First-principles data

Q: What does DFT (PBEsol) give for Cd_{In} in BiInAu2Ba in #119 (1 in 5)?
A: The energy of substitution is 0.17 eV.